DFT results

With r2SCAN, we obtain for orthorhombic MnCoGe an elastic constant (C11) of 182 GPa, an elastic constant (C12) of 92.2 GPa, an elastic constant (C13) of 114 GPa, an elastic constant (C22) of 242 GPa, an elastic constant (C23) of 157 GPa and an elastic constant (C33) of 273 GPa.
Calculations on BiFeVO5 in P-1 with r2SCAN+U yield an elastic constant (C11) of 113 GPa, an elastic constant (C12) of 36.7 GPa, an elastic constant (C13) of 37.1 GPa, an elastic constant (C22) of 111 GPa, an elastic constant (C23) of 29.8 GPa and an elastic constant (C33) of 113 GPa.
Calculations on thoreaulite (SnTa₂O₆) with r2SCAN yield an elastic constant (C44) of 117 GPa, an elastic constant (C55) of 60.2 GPa, an elastic constant (C66) of 65.0 GPa, an elastic constant (C15) of 28.6 GPa, an elastic constant (C25) of 1.0 GPa and an elastic constant (C35) of 29.5 GPa.
With r2SCAN, we obtain for C-type indium metaphosphate an elastic constant (C11) of 114 GPa, an elastic constant (C12) of 33.1 GPa, an elastic constant (C13) of 20.4 GPa, an elastic constant (C22) of 100 GPa, an elastic constant (C23) of 32.9 GPa and an elastic constant (C33) of 78.0 GPa.
With r2SCAN, we obtain for Pd₆Ga₂P in P-62m an elastic constant (C11) of 227 GPa, an elastic constant (C12) of 151 GPa, an elastic constant (C13) of 156 GPa, an elastic constant (C33) of 187 GPa and an elastic constant (C44) of 85.9 GPa.
With r2SCAN+rVV10, we obtain for C₁₂H₁₆CaK₂N₁₂O₁₆ in C2/m an elastic constant (C11) of 51.9 GPa, an elastic constant (C12) of 28.8 GPa, an elastic constant (C13) of 27.8 GPa, an elastic constant (C22) of 92.0 GPa, an elastic constant (C23) of 19.7 GPa and an elastic constant (C33) of 34.6 GPa.
Calculations on AgAsSeS in Pm with r2SCAN yield an elastic constant (C44) of 12.4 GPa, an elastic constant (C55) of 12.6 GPa, an elastic constant (C66) of 22.5 GPa, an elastic constant (C15) of 6.0 GPa, an elastic constant (C25) of 2.2 GPa and an elastic constant (C35) of 10.1 GPa.
With r2SCAN, we obtain for Ti₃NiSi₃ in C2/m an elastic constant (C44) of 115 GPa, an elastic constant (C55) of 92.8 GPa, an elastic constant (C66) of 90.5 GPa, an elastic constant (C15) of 5.8 GPa, an elastic constant (C25) of 2.9 GPa and an elastic constant (C35) of 3.3 GPa.
With r2SCAN+rVV10, we obtain for Ba₂Sn₂Bi in Cmmm an elastic constant (C11) of 71.1 GPa, an elastic constant (C12) of 25.1 GPa, an elastic constant (C13) of 19.8 GPa, an elastic constant (C22) of 84.8 GPa, an elastic constant (C23) of 13.3 GPa and an elastic constant (C33) of 53.5 GPa.
Calculations on Li3Ga(BO3)2 in P-1 with r2SCAN yield an elastic constant (C45) of 6.3 GPa, an elastic constant (C46) of -1.0 GPa and an elastic constant (C56) of -15.2 GPa.
Calculations on Fe₄ZnGaC₂ in P-6m2 with r2SCAN yield an elastic constant (C11) of 338 GPa, an elastic constant (C12) of 102 GPa, an elastic constant (C13) of 120 GPa, an elastic constant (C33) of 322 GPa and an elastic constant (C44) of 94.0 GPa.
With r2SCAN, we obtain for CaMg₂Ag₂Sn₂ in R-3m an elastic constant (C11) of 117 GPa, an elastic constant (C12) of 36.9 GPa, an elastic constant (C13) of 20.6 GPa, an elastic constant (C33) of 75.8 GPa, an elastic constant (C44) of 21.0 GPa and an elastic constant (C14) of 13.4 GPa.
With r2SCAN+rVV10, we obtain for Sr₂NiCu in P6₃/mmc an elastic constant (C11) of 64.1 GPa, an elastic constant (C12) of 26.9 GPa, an elastic constant (C13) of 11.0 GPa, an elastic constant (C33) of 38.2 GPa and an elastic constant (C44) of 4.6 GPa.
With r2SCAN, we obtain for Y2Pt3InAl4 in P-4m2 an elastic constant (C11) of 150 GPa, an elastic constant (C12) of 102 GPa, an elastic constant (C13) of 105 GPa, an elastic constant (C33) of 173 GPa, an elastic constant (C44) of 44.2 GPa and an elastic constant (C66) of 34.5 GPa.
Calculations on C₁₈H₄₂N₄O₄ in P-1 with r2SCAN+rVV10 yield an elastic constant (C45) of -5.0 GPa, an elastic constant (C46) of 7.8 GPa and an elastic constant (C56) of -5.3 GPa.
With r2SCAN, we obtain for Ni₅GaAl₂ in Cmmm an elastic constant (C11) of 236 GPa, an elastic constant (C12) of 163 GPa, an elastic constant (C13) of 166 GPa, an elastic constant (C22) of 277 GPa, an elastic constant (C23) of 125 GPa and an elastic constant (C33) of 281 GPa.